ullmannite-type IrBiSe; GGA-PBEsol; calculated lowest direct band-gap energy E_dir: 0.987 eV